Computed values

r2SCAN meta-GGA gives ZnAu2La2 [P4/mbm, #127] an electrons per atom (filled shells, La 5d) of 2.4, a band centre from the Fermi level (filled shells, La 5d) of -2.35 eV, an electrons per atom (filled shells, La 4f) of 0.2, a band centre from the Fermi level (filled shells, La 4f) of -2.18 eV, an electrons per atom (filled shells, Au 5d) of 9.5 and a band centre from the Fermi level (filled shells, Au 5d) of -5.18 eV.
r2SCAN meta-GGA predicts that UCdLi2Se4 [P2/m, #10] has an electrons per atom (filled shells, Cd 4d) of 10, a band centre from the valence band top (filled shells, Cd 4d) of -8.82 eV, an electrons per atom (filled shells, U 6d) of 2.4, an electrons per atom (filled shells, U 5f) of 2.9, a band centre from the valence band top (filled shells, U 5f) of -1.00 eV and an electrons per atom (filled shells, Se 4p) of 4.8.
r2SCAN meta-GGA gives Ga5Rh2Ca [Immm, #71] an electrons per atom (filled shells, Rh 4d) of 8.4, a band centre from the Fermi level (filled shells, Rh 4d) of -2.80 eV, an electrons per atom (filled shells, Ga 4s) of 1.1, a band centre from the Fermi level (filled shells, Ga 4s) of -6.53 eV, an electrons per atom (filled shells, Ga 4p) of 2.1 and a band centre from the Fermi level (filled shells, Ga 4p) of -3.57 eV.
r2SCAN meta-GGA gives GaIn2Ag4Ca [R-3m, #166] an electrons per atom (filled shells, Ga 4s) of 1.5, a band centre from the Fermi level (filled shells, Ga 4s) of -6.08 eV, an electrons per atom (filled shells, Ga 4p) of 2.3 and a band centre from the Fermi level (filled shells, Ga 4p) of -3.67 eV.
r2SCAN meta-GGA gives BiPtAs [P213, #198] an electrons per atom (filled shells, Pt 5d) of 8.8, a band centre from the Fermi level (filled shells, Pt 5d) of -3.84 eV, an electrons per atom (filled shells, Bi 6s) of 1.8, a band centre from the Fermi level (filled shells, Bi 6s) of -11.04 eV, an electrons per atom (filled shells, Bi 6p) of 3.0 and a band centre from the Fermi level (filled shells, Bi 6p) of -3.32 eV.
r²SCAN+U gives Ti3O4 [Fmm2, #42] an electrons per atom (filled shells, Ti 3d) of 2.3, a band centre from the valence band top (filled shells, Ti 3d) of -3.45 eV, an electrons per atom (filled shells, O 2p) of 5.0 and a band centre from the valence band top (filled shells, O 2p) of -5.83 eV.
r2SCAN meta-GGA predicts that Ir3CaBa2O12 [C2/m, #12] has an electrons per atom (filled shells, Ba 5p) of 5.9, a band centre from the Fermi level (filled shells, Ba 5p) of -11.73 eV, an electrons per atom (filled shells, Ir 5d) of 6.1, a band centre from the Fermi level (filled shells, Ir 5d) of -4.88 eV, an electrons per atom (filled shells, O 2p) of 4.9 and a band centre from the Fermi level (filled shells, O 2p) of -3.36 eV.
r²SCAN+rVV10 predicts that CsGaTe2 [C2/c] has an electrons per atom (filled shells, Cs 5p) of 6.0, a band centre from the valence band top (filled shells, Cs 5p) of -8.48 eV, an electrons per atom (filled shells, Ga 4s) of 1.1, a band centre from the valence band top (filled shells, Ga 4s) of -6.62 eV, an electrons per atom (filled shells, Ga 4p) of 1.9 and an electrons per atom (filled shells, Te 5s) of 1.7.
r2SCAN meta-GGA gives Zn2Pt8Ge [C2/m, #12] an electrons per atom (filled shells, Pt 5d) of 9.1, a band centre from the Fermi level (filled shells, Pt 5d) of -3.32 eV, an electrons per atom (filled shells, Zn 3d) of 10, a band centre from the Fermi level (filled shells, Zn 3d) of -7.24 eV, an electrons per atom (filled shells, Ge 4s) of 1.5 and a band centre from the Fermi level (filled shells, Ge 4s) of -9.70 eV.
r2SCAN meta-GGA gives HfNiIr2 [P4/mmm] an electrons per atom (filled shells, Hf 5d) of 3.1, a band centre from the Fermi level (filled shells, Hf 5d) of -3.44 eV, an electrons per atom (filled shells, Ni 3d) of 8.7, a band centre from the Fermi level (filled shells, Ni 3d) of -1.99 eV, an electrons per atom (filled shells, Ir 5d) of 8.0 and a band centre from the Fermi level (filled shells, Ir 5d) of -3.16 eV.
r2SCAN meta-GGA predicts that IrNi2 [C2/m, #12] has an electrons per atom (filled shells, Ni 3d) of 8.8, a band centre from the Fermi level (filled shells, Ni 3d) of -2.24 eV, an electrons per atom (filled shells, Ir 5d) of 8.0 and a band centre from the Fermi level (filled shells, Ir 5d) of -3.72 eV.
r²SCAN+rVV10 gives MgY3Ba3Se8 [R-3m, #166] an electrons per atom (filled shells, Ba 5p) of 6.0, a band centre from the Fermi level (filled shells, Ba 5p) of -14.40 eV, an electrons per atom (filled shells, Y 4d) of 1.8, an electrons per atom (filled shells, Se 4p) of 5.1 and a band centre from the Fermi level (filled shells, Se 4p) of -3.74 eV.
r2SCAN meta-GGA gives YAlWO6 [P-31c] an electrons per atom (filled shells, O 2p) of 4.9 and a band centre from the valence band top (filled shells, O 2p) of -2.11 eV.
r2SCAN meta-GGA predicts that Ru2ScB3 [Cmcm, #63] has an electrons per atom (filled shells, Sc 3d) of 1.8, a band centre from the Fermi level (filled shells, Sc 3d) of -3.15 eV, an electrons per atom (filled shells, Ru 4d) of 7.2, a band centre from the Fermi level (filled shells, Ru 4d) of -3.56 eV, an electrons per atom (filled shells, B 2p) of 2.5 and a band centre from the Fermi level (filled shells, B 2p) of -5.29 eV.
r2SCAN meta-GGA gives Zr5Si3Sb [P63/mcm, #193] an electrons per atom (filled shells, Sb 5p) of 3.4 and a band centre from the Fermi level (filled shells, Sb 5p) of -4.00 eV.
r²SCAN+rVV10 predicts that C24H48N2O2 [P-1, #2] has an electrons per atom (filled shells, C 2p) of 3.0, a band centre from the valence band top (filled shells, C 2p) of -4.88 eV, an electrons per atom (filled shells, H 1s) of 0.7, a band centre from the valence band top (filled shells, H 1s) of -5.21 eV, an electrons per atom (filled shells, O 2p) of 4.5 and a band centre from the valence band top (filled shells, O 2p) of -3.89 eV.
r²SCAN+rVV10 predicts that C28H20N6 [P-1, #2] has an electrons per atom (filled shells, C 2p) of 2.7, a band centre from the valence band top (filled shells, C 2p) of -4.67 eV, an electrons per atom (filled shells, H 1s) of 0.7, a band centre from the valence band top (filled shells, H 1s) of -5.26 eV, an electrons per atom (filled shells, N 2p) of 3.5 and a band centre from the valence band top (filled shells, N 2p) of -3.37 eV.
r²SCAN+rVV10 gives Sn2USe4 [Pbam, #55] an electrons per atom (filled shells, U 6d) of 2.3, an electrons per atom (filled shells, U 5f) of 2.9, a band centre from the valence band top (filled shells, U 5f) of -0.84 eV, an electrons per atom (filled shells, Sn 5s) of 1.8, a band centre from the valence band top (filled shells, Sn 5s) of -5.91 eV and an electrons per atom (filled shells, Sn 5p) of 1.7.
r2SCAN meta-GGA gives TiMn3Se6 [R3, #146] an electrons per atom (filled shells, Mn 3d) of 5.3, a band centre from the Fermi level (filled shells, Mn 3d) of -3.59 eV, an electrons per atom (filled shells, Ti 3d) of 2.6, a band centre from the Fermi level (filled shells, Ti 3d) of -2.75 eV, an electrons per atom (filled shells, Se 4p) of 4.7 and a band centre from the Fermi level (filled shells, Se 4p) of -3.14 eV.
r²SCAN+U gives Fe4BaSb2O12 [I4/m, #87] an electrons per atom (filled shells, Sb 5p) of 1.0, a band centre from the valence band top (filled shells, Sb 5p) of -4.75 eV, an electrons per atom (filled shells, O 2p) of 5.2 and a band centre from the valence band top (filled shells, O 2p) of -2.66 eV.
r2SCAN meta-GGA predicts that AlY3Ge2 [Pnma, #62] has an electrons per atom (filled shells, Y 4d) of 2.1, a band centre from the Fermi level (filled shells, Y 4d) of -1.86 eV, an electrons per atom (filled shells, Al 3p) of 2.2, a band centre from the Fermi level (filled shells, Al 3p) of -3.37 eV, an electrons per atom (filled shells, Ge 4s) of 1.3 and a band centre from the Fermi level (filled shells, Ge 4s) of -8.82 eV.
r²SCAN+rVV10 predicts that NiSbTe3 [C2/m, #12] has an electrons per atom (filled shells, Ni 3d) of 8.8, a band centre from the Fermi level (filled shells, Ni 3d) of -2.57 eV, an electrons per atom (filled shells, Sb 5s) of 1.9, a band centre from the Fermi level (filled shells, Sb 5s) of -9.31 eV, an electrons per atom (filled shells, Sb 5p) of 3.0 and a band centre from the Fermi level (filled shells, Sb 5p) of -3.72 eV.
r²SCAN+rVV10 predicts that C13H12N4O2S2 [P-1, #2] has an electrons per atom (filled shells, N 2p) of 3.4, a band centre from the valence band top (filled shells, N 2p) of -4.05 eV, an electrons per atom (filled shells, S 3p) of 3.8 and a band centre from the valence band top (filled shells, S 3p) of -3.58 eV.
r2SCAN meta-GGA predicts that AlIr5V4 [P4/mmm, #123] has an electrons per atom (filled shells, V 3d) of 3.8, a band centre from the Fermi level (filled shells, V 3d) of -2.30 eV, an electrons per atom (filled shells, Ir 5d) of 8.0, a band centre from the Fermi level (filled shells, Ir 5d) of -3.58 eV, an electrons per atom (filled shells, Al 3p) of 2.3 and a band centre from the Fermi level (filled shells, Al 3p) of -5.04 eV.